First-principles data

amorphous InGaZnO$_{4}$, In atom (bonded to 6 O; 3.90 Å from the defect) at an O vacancy (charge 0; the missing O was bonded to 2 In and 1 Zn; nearest metals In at 1.7 Å, In at 2.0 Å, Zn at 2.6 Å, Ga at 3.4 Å and Ga at 3.7 Å) / LAK on r2SCAN geometries (remark: such values missed their lab check, which had only other elements; a learned potential made the glass) / ¹¹⁵In NQCC (C_Q) 175 MHz